Calculated properties

formula  space group  system  functional  remark  effective mass of electrons [m0]
triclinic C20H8I2Mn2O8S2  P-1  -  LDA  -  2.26
ilmenite ZnSnO3  -  at 10 GPa  r²SCAN  -  0.24
cubic Cs1 H1  Pm-3m  +1% biaxial strain in the (111) plane  WC  -  0.39
trigonal Pb6 S1 Se4 Te1  P3m1  -  GGA-PBEsol  doubtful: the gap is so narrow that the bands may be inverted  0.11
monoclinic As1 Au1 O6 Sr2  C2/m  -  GGA-PBEsol  doubtful  3.52
hexagonal Ba1 Ge3 O4  P-62c  +2.4% biaxial strain in the (10-10) plane, other dimensions held  GGA-PBEsol  -  0.45
monoclinic Ge1 O8 Ti2 Zr1  Cm  at 5 GPa  GLLB-SC  -  1.47
monoclinic C6H3Cl3  C2/c  -2.4% biaxial strain in the (001) plane  r2SCAN+D3(BJ)  -  3.44
triclinic C14N2H6TeSe  P1  -  r2SCAN+D4  doubtful: the result may have an error that comes from the set-up or the analysis  0.46
rhombohedral Br6 Cs1 Ta1  R-3  -  GGA-PBEsol  -  0.90
C2H5F6N2Bi  P21/c  -  PBEsol+D3(BJ)  -  1.96
monoclinic S3 Zr1  P21/m  -1.5% uniaxial strain along [001]  HSE06+D3  -  0.73